Simulation summary

crystal, symmetry, case, method, remark, result, experimental value
rhombohedral InBiTe2, "R3m, rhombohedral", "(11-20) surface plane, slab thickness = 8.8 Å", DFT-HSE06, -, calculated Eg^dir 1.312 eV, -
half-Heusler VRuSb, "F-43m, cubic", "(110) surface plane, slab thickness = 8.4 Å", DFT-r2SCAN, -, calculated Eg^dir 0.333 eV, -
WNi3Zn2, P4/mmm, "(110) surface, 3.8 Å film", vdW-DF-cx, doubtful: it includes the strain energy of another functional's geometry, E_surf 2.41 J m-2, -
SrZnSn2, P21/m, "(010) surface, 11.3 Å film", WC, doubtful: the reference from which the result counts may be unsound, E_surf 0.70 J m-2, -
alpha-cristobalite GeO2, P41212, "(101) surface, 8.2 Å film", HISS, -, ionization energy 10.55 eV, -
tetragonal Mg2GdAg, "I4/mmm, tetragonal", "indium-on-magnesium substitution, 1-in-16 replacement", DFT-PBEsol, -, density of states within about 0.4 eV of the Fermi energy 1.153 states/eV per atom; total spin moment ms of the cell 0.000 μ_B; largest atomic spin magnetic moment 7.163 μ_B, -
TiNiAl5, R3m, "Hf substituting for Ti, 1 in 4", DFT-HSE06, -, density of states within about 0.4 eV of the Fermi energy 0.385 states/eV per atom, -
orthorhombic Rh3Co4, "Imm2, orthorhombic", -, PBEsol+DMFT, -, maximum PM-phase persistent d-shell moment 0.802 μ_B; largest instantaneous d-shell magnetic moment 1.666 μ_B; quasiparticle mass enhancement 2.017, -
tetragonal manganese dicyanamide (MnC4N6), "P4_2/mnm, tetragonal", "phosphorus-on-nitrogen substitution (next to 1 C), 1-in-24 replacement", DFT-r2SCAN, not the ground state, energy of substitution 1.56 eV, -
IrGa2O6, -, "(010) film, about 10 Å thick (on the ordered crystal's own axes), with S for the outermost O", DFT-PBEsol, -, work function 5.98 eV, -
Ca2Al3Ga5, C222, -, PET-MAD-S 1.6 (machine-learned potential), -, V/N 19.7 A^3/atom, -
monoclinic calcium tungstate (CaWO4), "C2/c, monoclinic", "lutetium-on-calcium substitution, 1-in-4 replacement", PBEsol+SOC, "doubtful: differences from other cells or methods may come from unequal k-meshes, smearings or other settings", largest atomic spin magnetic moment 0.483 μ_B, -
Na9TaV2Te12, P3m1, -, DFT-r2SCAN, -, ΔEf -0.74 eV per atom, -
CrMn2Ni, P4/mmm, -, PET-OMat-S (machine-learned potential), -, elastic stiffness constant C44 81.92 GPa; Voigt-Reuss-Hill Poisson ratio ν_VRH 0.234; longitudinal wave speed cL in a polycrystal 4.159 km/s; polycrystalline transverse sound velocity 2.451 km/s; Debye temperature derived from elastic moduli 351.4 K, -
cubic LaAgInGa, "F-43m, cubic", -, MACE-MPA-0 (machine-learned potential), -, ΔEf -0.42 eV per atom, -
MoSi7C8, I-4m2, "Sb substituting for Si (site 1 of 2), 1 in 14", DFT-PBEsol, -, energy of substitution 3.48 eV, -
orthorhombic LaAu2, "Imma, orthorhombic", "(110) surface plane, slab thickness = 9.8 Å", HSE12s, -, calculated energy band gap 0.00 eV, -
tetragonal Rh3CoAl4, "P4/mmm, tetragonal", "lead-on-aluminum substitution (8-fold site), 1-in-16 replacement", DFT-r2SCAN, -, density of states within about 0.4 eV of the Fermi energy 0.305 states/eV per atom; spin polarization near the Fermi level 24.10 %; largest atomic spin magnetic moment 0.835 μ_B, -
tetragonal Mg2Pt, "I4/mcm, tetragonal", "(101) surface plane, slab thickness = 18.9 Å", DFT-HSE06, doubtful: it includes the strain energy of another functional's geometry, E_surf 1.20 J m-2, -
CaZn2GaAl, Imm2, -, vdW-DF-cx, doubtful: it includes the strain energy of another functional's geometry, ΔEf -0.33 eV per atom, -
tetragonal Y3Cu, "P4/mmm, tetragonal", "(110) surface plane, slab thickness = 4.9 Å", DFT-r2SCAN, -, work function 2.84 eV, -
monoclinic V2Pt2SSe7, "Pm, monoclinic", "neutral antisite sulfur on the selenium sublattice (site 7 of 7), 24 atoms per supercell, pure elements as reference", DFT-r2SCAN, doubtful: it includes the strain energy of another functional's geometry, energy of formation -0.09 eV, -
monoclinic RbKLiAs, "P2_1/m, monoclinic", -, DFT-PBEsol, -, bulk modulus K 17 GPa, -
MoReS4, C2/m, -, r2SCAN+D3(BJ), -, V/N 18.4 A^3/atom, -
NbW2Mo4, I4mm, -, HISS, -, calculated energy band gap 0.00 eV, -
Cu2SnTe3, Cm, -, HSE12s, -, density of states within about 0.4 eV of the Fermi energy 0.054 states/eV per atom, -
hexagonal Pd2AgZn6, "P-62m, hexagonal", -, DFT-r2SCAN, -, a-axis length 7.431 Å; lattice parameter c 2.744 Å; D_calc 9.022 g/cm^3; average nearest-neighbor distance 2.631 Å; minimum atomic pair distance r_min 2.568 Å, -
monoclinic HfZrTa4Mo2C6, "Pm, monoclinic", -, DFT-HSE06, -, density of states within about 0.4 eV of the Fermi energy 0.169 states/eV per atom; mixing energy relative to HfTa2MoC3 and ZrTa2MoC3 in the R3m structure 0.285 meV atom⁻¹, -
cubic trimanganese silicide (Mn3Si), "Fm-3m, cubic", "gold-on-silicon substitution, 1-in-8 replacement", DFT-r2SCAN, "doubtful: the cells may be in different spin or electronic states, so their differences needn't come from the stated change", density of states within about 0.4 eV of the Fermi energy 0.770 states/eV per atom; spin polarization near the Fermi level -40.02 %; total spin moment ms of the cell 27.12 μ_B; largest atomic spin magnetic moment 3.382 μ_B, -
AgSbGa2S5, -, "tin-on-antimony substitution in a sheet, 1-in-4 replacement", DFT-HSE06, doubtful, total spin moment ms of the cell 0.006 μ_B; largest atomic spin magnetic moment 0.001 μ_B, -
orthorhombic zinc selenide (ZnSe), "Pmmn, orthorhombic", -, DFT-r2SCAN, -, calculated energy band gap 1.87 eV, ZnSe (F-43m): band gap 2.7 eV (bulk)
ZrTaCSn, P-3m1, "O substituting for C (next to 6 Zr), 1 in 8", HISS, -, density of states within about 0.4 eV of the Fermi energy 0.311 states/eV per atom, -